DFT results

Compound & Symmetry & Functional & Calculated band gap [eV] \\
\hline
Ag1 Lu1 Te2 & P-3m1 & HSE06 & 1.29 \\